DFT results

We ran DFT-HSE06 on Hf on the Ta site (Hf_Ta) (site 2 of 2) in calciotantite (CaTa4O11) (substituted fraction x = 1/8) (remark: doubtful) and found that its substitution energy is 1.31 eV.

When Ag on the Pd site (Ag_Pd) (11-fold site) in orthorhombic Pd7SnGe2 (Fmmm) (substituted fraction x = 1/21) is calculated with SOGGA, the density of states within about 0.4 eV of the Fermi level is 0.337 states/eV per atom.

We ran DFT (LDA) on LaGe3 (R-3m) (remark: doubtful: it includes the strain energy of another functional's geometry) and found that its formation energy is -0.47 eV/atom.

When an ultrathin sheet of hexagonal Ga2TeSe (P6_3mc) (1-layer) is calculated with rev-vdW-DF2, the hole mass (harmonic mean over directions) is 0.190 m_e.

When monoclinic SrCaAuO2Cl (P2/m) is calculated with DFT-PBEsol, the formation energy is -2.16 eV/atom.

When monoclinic BGe5N8 (Cc) (dopant pair: middle) is calculated with DFT-HSE06 (remark: doubtful: the moment doesn't fit the electron count, so bands are partly filled on this k-mesh), the calculated widest gap near the Fermi level is 3.273 eV, the calculated gap between filled and empty levels is 0.000 eV, the net spin moment of the cell is 1 μB and the largest spin moment on one atom is 0.310 μB.

When Pb on the Ga site (Pb_Ga) (2-fold site) in hexagonal SrNi2Ga9 (P6/mmm) (substituted fraction x = 1/18) is calculated with PET-OMAD-S (machine-learned potential) (remark: doubtful: the cell's symmetry or starting geometry may have kept it from a lower structure), the substitution energy is 1.60 eV.

We ran r²SCAN+rVV10 on the (110) facet of cubic V2MoCr (Fm-3m) (8.4 Å thin film) and found that its density of states within about 0.2 eV of the Fermi level is 1.024 states/eV per atom.

When orthorhombic GeSi7 (Pmn2_1) is calculated with DFT-PBEsol, the calculated widest gap near the Fermi level is 0.391 eV and the calculated gap between filled and empty levels is 0.391 eV.

We ran DFT-r2SCAN on Nb on the Si site (Nb_Si) in beta-Si3N4 (Nb doping level: 16.7%) (remark: doubtful: differences from other cells or methods may come from unequal k-meshes, smearings or other settings) and found that its largest spin moment on one atom is 0.102 μB.

We ran r²SCAN+rVV10 on S on the As site (S_As) in trigonal In3AlN3As (P3m1) (substituted fraction x = 1/4) and found that its substitution energy is -1.69 eV.

When Sc4Ni2ZnGa (R-3m) is calculated with DFT-HSE06, the calculated band gap is 0.00 eV.

When orthorhombic KSrCaBiO5 (Imm2) is calculated with MACE-MPA-0 (machine-learned potential), the volume is 17.0 Å³/atom.

When Mo on the Zr site (Mo_Zr) in hexagonal Zr3O (P6_322) (substituted fraction x = 1/18) is calculated with DFT-PBEsol, the density of states within about 0.4 eV of the Fermi level is 0.685 states/eV per atom.

When monoclinic Ir2Sb2SeS (P2_1) is calculated with PET-OMAD-S (machine-learned potential), the formation energy is -0.50 eV/atom.

When the (100) facet of monoclinic RhPt8Pd2 (C2/m) (6.8 Å thin film) is calculated with SevenNet-l3i5 (machine-learned potential), the surface energy is 1.29 J/m2.